{"formula": "silylated SiO2 (α-cristobalite, (101) face) with 2.4 –OSi(CH₃)₃ and 2.4 residual OH per nm²", "case": "N atom (in a molecule with no bond to the surface; bonded to 3 C; one of 2 alike) of intact adsorbed 1,3-dimethylimidazol-2-ylidene, adsorbed at an areal density of 0.61/nm²", "xc": "HSE06 ΔSCF on r2SCAN+rVV10 geometries", "remark": "not checked against measurements; one of several forms of this termination", "core-level N 1s binding-energy shift (relative to N bonded to 3 C in gaseous IMe) [eV]": 0.11}
{"formula": "hydroxylated (0001) surface of wurtzite ZnO with 5.6 bridging OH groups per nm²", "case": "N atom (in C5H13InNO; bonded to 3 C) of the adsorbed product of the step O-InMe(dmp)* + H2O → O-In(OH)(dmp)* + CH4 (earlier: InMe2(dmp) binds at O-H and loses Me as CH4; dmp = 3-dimethylaminopropyl), adsorbed at an areal density of 0.92/nm²", "xc": "PBEsol ΔSCF on r2SCAN+rVV10 geometries", "remark": "not checked against measurements; the slab has an unscreened polarization field; the product may have lower forms", "core-level N 1s binding-energy shift (relative to N bonded to 3 C and In in gaseous InMe2(dmp)) [eV]": -2.36}
{"formula": "fully strained Al0.25Ga0.75N on (0001) GaN", "case": "N atom (bonded to 4 Ga at 1.88 to 1.98 Å; 3.2 Å from the defect's centre; 1.6 Å into the GaN from the interface at the Ga face (0001) of GaN) at an N vacancy with added F (charge +2; 1.6 Å into the GaN from the interface at the Ga face (0001) of GaN) in a stack", "xc": "HSE06 ΔSCF", "remark": "atoms' shifts narrowly missed their lab check; one small model of the interface; the alloy is an ordered stand-in", "core-level N 1s binding-energy shift (relative to the mean line inside the GaN without the defect) [eV]": 0.98}
{"formula": "Si4O5N2/Si(001) stack", "case": "N atom (bonded to 3 Si at 1.69 to 1.94 Å; 4.3 Å from the defect's centre; 1.8 Å into the amorphous Si4O5N2 from the interface) at a Si dangling bond (backed by three Si, a model of the Pb1 centre) with added O (charge -1; 0.2 Å into the Si from the interface) in a stack", "xc": "HSE06 ΔSCF", "remark": "atoms' shifts narrowly missed their lab check; one small model of the interface", "core-level N 1s binding-energy shift (relative to the same atom without the defect) [eV]": -1.33}
{"formula": "Si3N4/Si(001) stack", "case": "N atom (bonded to 3 Si at 1.77 to 1.81 Å; 1.5 Å from the defect's centre; 1.9 Å into the Si from the interface) at a Si vacancy (charge 0; 2.5 Å into the Si from the interface) in a stack", "xc": "HSE06 ΔSCF", "remark": "atoms' shifts narrowly missed their lab check; one small model of the interface; atoms move off their sites; includes this model's interface dipole", "core-level N 1s binding-energy shift (relative to the mean line inside the amorphous Si3N4 without the defect) [eV]": -0.21}
{"formula": "Al0.25Ga0.75N with Si3N4 films on its polar faces", "case": "N atom (bonded to 2 Al at 1.83 to 2.02 Å and 2 Ga at 1.90 Å; 4.6 Å from the defect's centre; 1.3 Å into the Al0.25Ga0.75N from the interface at the N face (000-1) of Al0.25Ga0.75N) at an N vacancy (charge 0; spin moment 1 μB; 5.8 Å into the Al0.25Ga0.75N from the interface at the N face (000-1) of Al0.25Ga0.75N) in a stack", "xc": "HSE06 ΔSCF", "remark": "atoms' shifts narrowly missed their lab check; one small model of the interface; the mean of any spin-split line", "core-level N 1s binding-energy shift (relative to the mean line inside the Al0.25Ga0.75N without the defect) [eV]": -0.29}